monoclinic SrGdO4 in Cm, no. 8 (with the lattice vectors of SrLaO4) was studied in PBEsol, where its average nearest-neighbor distance ⟨dNN⟩ equals 1.952 Å and its ⟨d⟩ from the Gd site to its 8 NNs equals 2.512 Å.